{"formula": "As2 Be2 Ra1", "sg": "I4/mmm", "xc": "r2SCAN shifted to the HSE06 gap", "computed energy difference ΔE (absorption onset minus band gap) [eV]": 0.18, "photon energy at which the direct absorption coefficient reaches 10 μm⁻¹ [eV]": 2.67, "direct absorption coefficient at 589 nm [per μm]": 3.1, "ideal solar conversion efficiency of a 0.5 micron thick PV cell without phonon-assisted absorption [%]": 23.5}
{"formula": "Ga7Te10", "sg": "R32", "xc": "r2SCAN+rVV10 shifted to the HSE06 gap", "computed energy difference ΔE (absorption onset minus band gap) [eV]": 0.07, "photon energy at which the direct absorption coefficient reaches 10 μm⁻¹ [eV]": 2.58, "direct absorption coefficient at 589 nm [per μm]": 1.8, "ideal solar conversion efficiency of a 0.5 micron thick PV cell without phonon-assisted absorption [%]": 26.0}
{"formula": "Be1 Mg1 Te2", "sg": "Pmn2_1", "xc": "r2SCAN+rVV10 shifted to the HSE06 gap", "computed energy difference ΔE (absorption onset minus band gap) [eV]": 1.03, "photon energy at which the direct absorption coefficient reaches 10 μm⁻¹ [eV]": 4.16, "direct absorption coefficient at 589 nm [per μm]": 0.00, "ideal solar conversion efficiency of a 0.5 micron thick PV cell without phonon-assisted absorption [%]": 0.5}
{"formula": "CsReBr4", "sg": "Pbca", "xc": "r2SCAN+rVV10 shifted to the HSE06 gap", "computed energy difference ΔE (absorption onset minus band gap) [eV]": 0.04, "photon energy at which the direct absorption coefficient reaches 10 μm⁻¹ [eV]": 2.61, "direct absorption coefficient at 589 nm [per μm]": 0.00, "ideal solar conversion efficiency of a 0.5 micron thick PV cell without phonon-assisted absorption [%]": 7.8}
{"formula": "Nb2Se9", "sg": "P-1", "xc": "r2SCAN+rVV10 shifted to the HSE06 gap", "computed energy difference ΔE (absorption onset minus band gap) [eV]": 0.08, "photon energy at which the direct absorption coefficient reaches 10 μm⁻¹ [eV]": 2.27, "direct absorption coefficient at 589 nm [per μm]": 6.7, "ideal solar conversion efficiency of a 0.5 micron thick PV cell without phonon-assisted absorption [%]": 29.0}
{"formula": "Ba5Mo2O10", "sg": "Cc", "xc": "r2SCAN+U shifted to the HSE06 gap", "computed energy difference ΔE (absorption onset minus band gap) [eV]": 0.11, "photon energy at which the direct absorption coefficient reaches 10 μm⁻¹ [eV]": 4.05, "direct absorption coefficient at 589 nm [per μm]": 2.8, "ideal solar conversion efficiency of a 0.5 micron thick PV cell without phonon-assisted absorption [%]": 18.8}
{"formula": "Ir1 Li2 O6 Pa1", "sg": "R-3", "xc": "r2SCAN shifted to the HSE06 gap", "computed energy difference ΔE (absorption onset minus band gap) [eV]": 0.06, "photon energy at which the direct absorption coefficient reaches 10 μm⁻¹ [eV]": 1.47, "ideal solar conversion efficiency of a 0.5 micron thick PV cell without phonon-assisted absorption [%]": 29.4}
{"formula": "Bi2 Cd1 S4", "sg": "C2/m", "xc": "r2SCAN shifted to the HSE06 gap with spin–orbit coupling", "computed energy difference ΔE (absorption onset minus band gap) [eV]": 0.21, "photon energy at which the direct absorption coefficient reaches 10 μm⁻¹ [eV]": 2.09, "direct absorption coefficient at 589 nm [per μm]": 11, "ideal solar conversion efficiency of a 0.5 micron thick PV cell without phonon-assisted absorption [%]": 24.1}
{"formula": "Cd1 I1 Po1", "sg": "C2/m", "xc": "r2SCAN+rVV10 shifted to the HSE06 gap", "computed energy difference ΔE (absorption onset minus band gap) [eV]": 0.30, "photon energy at which the direct absorption coefficient reaches 10 μm⁻¹ [eV]": 2.62, "direct absorption coefficient at 589 nm [per μm]": 1.0, "ideal solar conversion efficiency of a 0.5 micron thick PV cell without phonon-assisted absorption [%]": 21.6}
{"formula": "Li2 Nb1 Ru2 Si2 Ta1", "sg": "P-4m2", "xc": "r2SCAN shifted to the HSE06 gap", "computed energy difference ΔE (absorption onset minus band gap) [eV]": 1.23, "photon energy at which the direct absorption coefficient reaches 10 μm⁻¹ [eV]": 2.16, "direct absorption coefficient at 589 nm [per μm]": 0.30, "ideal solar conversion efficiency of a 0.5 micron thick PV cell without phonon-assisted absorption [%]": 6.3}
{"formula": "alpha-SnTe", "xc": "r2SCAN+rVV10 shifted to the HSE06 gap", "computed energy difference ΔE (absorption onset minus band gap) [eV]": 0.14, "photon energy at which the direct absorption coefficient reaches 10 μm⁻¹ [eV]": 0.84, "direct absorption coefficient at 589 nm [per μm]": 150, "ideal solar conversion efficiency of a 0.5 micron thick PV cell without phonon-assisted absorption [%]": 6.6}
{"formula": "Hg3PuO2F6", "sg": "Cmmm", "xc": "r2SCAN+rVV10 shifted to the HSE06 gap", "computed energy difference ΔE (absorption onset minus band gap) [eV]": 0.74, "photon energy at which the direct absorption coefficient reaches 10 μm⁻¹ [eV]": 5.08, "direct absorption coefficient at 589 nm [per μm]": 0.00, "ideal solar conversion efficiency of a 0.5 micron thick PV cell without phonon-assisted absorption [%]": 4.6}